First-principles data

According to EAM (force field), PdPtCu2 [P4/mmm] (remark: doubtful: the cell and its end members may not have kept one structure) has an energy of mixing from PdCu and PtCu in the Pm-3m structure of 33.93 meV/atom.